DFT results

With r2SCAN-D4//ωB97X-D3(BJ), we obtain for the gas-phase dissociative ionization e⁻ + SbMe2(OSiMe3) → SbMe(OSiMe3)⁺ + CH3 + 2 e⁻ (remark: not checked against measurements) a thermochemical threshold energy at 0 K of 9.39 eV. With DFT-r2SCAN, we obtain for Cr substituting for B (Cr_B) in cubic BAs (spin state with total moment 3 μB for defect charge 0 and 4 μB for defect charge -1) (remark: the carrier changes its orbital on the way; such barriers missed their lab check, and real ones can be far lower) a Marcus capture barrier (electron capture at charge 0) of 0.07 eV and a Marcus capture barrier (hole capture at charge -1) of 1.40 eV. Calculations on an O atom (neighbours Zn at 2.12 Å (which has 5 O), In at 2.12 Å (6 O), In at 2.13 Å (6 O), Zn at 2.14 Å (6 O)) in amorphous 3:1:1 indium-gallium-zinc oxide (no defects, quench #8, broadening = 1 eV, energy calibrated to expt. ZnO peak) with LAK with a full core hole on r2SCAN geometries (remark: such values missed their lab check; a learned potential made the glass) yield an onset of the O K-edge absorption (where the cross-section reaches 0.25 Mb) of 531.32 eV, a centroid of the O K-edge absorption (over 528 to 548 eV) of 538.43 eV, a peak energy of the O K-edge absorption (1st of 2 peaks) of 533.2 eV and a peak energy of the O K-edge absorption (2nd of 2 peaks) of 539.3 eV. With r2SCAN+rVV10, we obtain for an N atom (in H3N2; bonded to H and N, and to Ge of the surface) of the adsorbed product of the step N2H4 → NHNH2* + H* (N2H4 dissociates at a bond to H) on bare Ge(100), with buckled dimers (p(2×2)) (coverage 0.78 per nm²) (remark: the product may have lower forms) a bond length N-H of 1.02 Å, a bond length N-N of 1.45 Å, a bond length N-Ge (to the surface) of 1.94 Å and a height above the adsorbate-free surface's top heavy atom of 1.2 Å. With ωB97M-V/SMD//B3LYP-D4, we obtain for the aqueous oxidation of the Si-Si bond of Si(OH)3-SiH2CH3 (a cluster model of carbon-doped silicon) by HO2⁻ (3 further explicit waters, etchant at 1 mol/L, multistep oxidation) (remark: this method missed its lab check; the change with temperature is unreliable) a Gibbs energy barrier at 80 °C (largest rise from the reactants or any minimum reached first) of 40.9 kJ/mol and a log10 of the Eyring rate per bond in s⁻¹ (80 °C, 1 mol/L of etchant) of 6.8. With r2SCAN + one-dimensional multiphonon theory with HSE06 coupling, we obtain for the vacancy–C complex (V_N–C_Si) in β-Si3N4 (N site surrounded by 3 Si atoms averaging 1.73 Å away, m_tot(q = +1) = 0 μB, m_tot(q = 0) = 1 μB) (remark: such values missed their lab check badly, and real capture can be far faster) a direct multiphonon capture cross-section at 300 K (hole capture at charge 0) of 3.7e-18 cm². With PW6B95-D3(BJ)//ωB97X-D3(BJ), we obtain for gas-phase ligand exchange between SiH(CH3)3 and SiH4 to form SiH2(CH3)2 and SiH3CH3 (remark: not checked against measurements) a reaction enthalpy at 298 K of 3.3 kJ/mol. With DFT-r2SCAN, we obtain for Li substituting for Zr (Li_Zr) in ordered Hf0.5Zr0.5O2 in Cmmm a distance from the Li atom to its nearest neighbour, O (charge +2) of 1.82 Å, a displacement of the Li atom from the lattice site (charge +2) of 1.29 Å, a distance from the Li atom to its nearest neighbour, O (charge +1) of 1.85 Å, a displacement of the Li atom from the lattice site (charge +1) of 1.03 Å, a distance from the Li atom to its nearest neighbour, O (charge -2) of 2.03 Å and a displacement of the Li atom from the lattice site (charge -2) of 0.12 Å.